DFT results

r2SCANh predicts that a neutral O-site vacancy (next to 1 Ca, 1 Mg and 2 Sc) in CaMgSc4O8 (space group R3m, no. 160) (28-site supercell) has a calculated width of the largest electronic gap close to EF of 3.203 eV and a calculated occupied-unoccupied gap of 1.704 eV.